Compound  Symmetry  System  Theory  Result
In₂Ga₄NP₄As  P1  -  r2SCAN+D3(BJ)+SOC  hole mass (harmonic mean over directions) 0.231 m_e; energy of mixing from In6NP4As and Ga6NP4As in the R3 structure -7.168 meV/atom
Cs₃HF₂  P3̄m1  -  LDA  lowest optical phonon at the zone centre (negative if imaginary) 41.26 cm⁻¹
AgF₂H  P6₃/mmc  applied [11̄00]–[0001] shear of +4.5%  r2SCAN  calculated band gap 2.01 eV
ZrTiCo2Cu2In2  P-4m2  -1.6% biaxial strain in the (110) plane  HSE06  density of states within about 0.2 eV of the Fermi level 0.708 states/eV per atom; energy relative to the unstrained cell 2.878 meV/atom; mean in-plane stress, positive in tension -1.779 GPa